| Crystal | Space group | System | Functional | Average outward displacement of the defect's nearest neighbors [Å] | Maximum atomic displacement in the host lattice [Å] |
|---|---|---|---|---|---|
| tetragonal ZrCuSiAs | No. 129 | neutral Zr antisite on the Si site, 32-atom cell | PBEsol | 0.099 | 0.103 |
| orthorhombic Pb2TiSnO6 | No. 25 | neutral O monovacancy (site 4 of 5), 30-atom cell | PBE | 0.006 | 0.728 |
| orthorhombic Nb3WSi8 | No. 71 | neutral Si monovacancy (site 1 of 3), 36-atom cell | PBE | 0.032 | 0.106 |
| SnSi2Ge3 | P3m1 | neutral Sn-on-Si antisite (site 2 of 2), 24-atom cell | PBEsol | 0.152 | 0.174 |
| hexagonal WMoTe4 | No. 187 | neutral Te monovacancy (next to 3 Mo), 24-atom cell | rev-vdW-DF2 | -0.079 | 0.099 |
| Al4Zr2C5 | R-3m | neutral Al-on-Zr antisite, 44-atom cell | PBEsol | -0.023 | 0.066 |
| ilmenite-type sodium niobate | No. 148 | neutral Nb monovacancy, 40-atom cell | PBEsol | 0.376 | 0.585 |
| WMo3SeTe7 | P3m1 | neutral Te vacancy (site 1 of 7), 36-atom cell | rVV10 | 0.480 | 1.799 |
| geikielite (magnesium titanate) | No. 148 | neutral Ti monovacancy, 40-atom cell | PBEsol | 0.235 | 0.353 |
| MgCu2-type BaPd2 | - | neutral Pd monovacancy, 24-atom cell | r2SCAN | 0.033 | 0.053 |
| Sn5Ge7 | C2 | neutral Ge-on-Sn antisite (site 2 of 3), 24-atom cell | r2SCAN | -0.118 | 0.202 |
| monoclinic BiSb3Te6 | No. 8 | neutral Te monovacancy (site 4 of 6), 30-atom cell | PBE+D3(BJ) | -0.147 | 0.169 |